First-principles data

trigonal As₃B₃GaSb in No. 156
functional: r²SCAN
enthalpy of formation: 0.08 eV per atom

rhombohedral yttrium telluride Y₂Te₃ in No. 167
functional: PBEsol
calculated direct band gap: 1.120 eV